- Th2Zn (space group I4/mcm): PBEsol DOS within ~0.4 eV of E_F 1.111 states/eV per atom, arithmetic mean of the Voigt and Reuss shear moduli 31.92 GPa, VRH-averaged elastic modulus E 84.01 GPa, elastic stiffness c11 107.8 GPa, elastic stiffness c12 58.18 GPa, elastic stiffness c13 61.86 GPa
- scheelite-type YCrO4: PBE DOS within ~0.4 eV of E_F 0.332 states/eV per atom, spin polarization around the Fermi energy 98.53 %, maximum spin magnetic moment on a single atom 0.762 Bohr magnetons
- cubic manganese iridium nitride (Mn3IrN) (space group Pm-3m, no. 221): PBEsol (remark: doubtful) DOS within ~0.4 eV of E_F 1.263 states/eV per atom
- RuTaO4 (space group Cmmm): LDA DOS within ~0.4 eV of E_F 0.617 states/eV per atom
- tetragonal lanthanum cobalt carbide (LaCo2C2) (space group I4/mmm, no. 139): PBE DOS within ~0.4 eV of E_F 0.491 states/eV per atom
- orthorhombic Ag-Cu-Sn compound AgCu5Sn2 (space group Amm2, no. 38): LAK DOS within ~0.4 eV of E_F 0.245 states/eV per atom
- trigonal NbWS3Te (space group P3m1, no. 156), neutral vacant W site, under +0.8% of biaxial strain in the (0001) plane (on the ordered crystal's own axes), 24-atom cell: rev-vdW-DF2 DOS within ~0.4 eV of E_F 0.589 states/eV per atom
- Al3GaSe4 (space group I-42m): LDA DOS within ~0.4 eV of E_F 0.080 states/eV per atom
- hexagonal titanium sulfide (TiS) (space group P-6m2, no. 187), substitutional Pb impurity at the Ti site, 1 in 18: vdW-DF-cx DOS within ~0.4 eV of E_F 0.431 states/eV per atom
- cubic Sn3SiGe4 (space group P-43m, no. 215): PBEsol DOS within ~0.4 eV of E_F 0.062 states/eV per atom
- monoclinic zirconium titanium carbide (Zr4TiC5) (space group C2/m, no. 12), neutral vacant C site (next to 2 Ti and 4 Zr), 30-atom cell: PBEsol (remark: doubtful) DOS within ~0.4 eV of E_F 0.210 states/eV per atom
- trigonal indium gallium antimonide (In2GaSb3) (space group P3m1, no. 156), neutral vacant Sb site (next to 1 Ga and 3 In), 24-atom cell: vdW-DF-C09 DOS within ~0.4 eV of E_F 0.147 states/eV per atom